First-principles data

With MACE-MPA-0 (machine-learned potential), we obtain for AlB2 in P6/mmm (on the lattice of MgB2) a wavenumber of the lowest-lying optical phonon at the Brillouin zone centre (negative if imaginary) of 144.5 1/cm.
Calculations on Cu4Zn3 in Immm with PET-OMAD-S (machine-learned potential) yield a wavenumber of the lowest-lying optical phonon at the Brillouin zone centre (negative if imaginary) of 61.62 1/cm.
Calculations on CaAl2Sb in P4/mmm with SevenNet-l3i5 (machine-learned potential) yield a wavenumber of the lowest-lying optical phonon at the Brillouin zone centre (negative if imaginary) of 53.63 1/cm.
Calculations on TaW6Al in R-3m with EAM (force field) yield a wavenumber of the lowest-lying optical phonon at the Brillouin zone centre (negative if imaginary) of 101.6 1/cm.
With MACE-MPA-0+D3(BJ) (machine-learned potential), we obtain for ScCuHfSe4 in Imma a wavenumber of the lowest-lying optical phonon at the Brillouin zone centre (negative if imaginary) of 49.22 1/cm.
Calculations on SnC2Si13 in P-42m with GGA-PBEsol yield a wavenumber of the lowest-lying optical phonon at the Brillouin zone centre (negative if imaginary) of 80.53 1/cm.
Calculations on EuMnAlIn2 in P4/mmm with PET-OMat-S (machine-learned potential) yield a wavenumber of the lowest-lying optical phonon at the Brillouin zone centre (negative if imaginary) of 52.43 1/cm.
Calculations on tetragonal CHN with rVV10 yield a wavenumber of the lowest-lying optical phonon at the Brillouin zone centre (negative if imaginary) of 221.2 1/cm.
With SevenNet-0 (machine-learned potential), we obtain for SrCaNb2O6 in Pmn21 a wavenumber of the lowest-lying optical phonon at the Brillouin zone centre (negative if imaginary) of 81.48 1/cm.
With PET-MAD-S 1.6 (machine-learned potential), we obtain for Ga2Sb4N3P3 in P3m1 a wavenumber of the lowest-lying optical phonon at the Brillouin zone centre (negative if imaginary) of 15.89 1/cm.
With r2SCAN meta-GGA, we obtain for ordered Cd0.75Mg0.25S0.5Te0.5 in Pmm2 a wavenumber of the lowest-lying optical phonon at the Brillouin zone centre (negative if imaginary) of 30.62 1/cm.
With PET-OMat-S (machine-learned potential), we obtain for TiRu7 in Fm-3m a wavenumber of the lowest-lying optical phonon at the Brillouin zone centre (negative if imaginary) of 42.80 1/cm.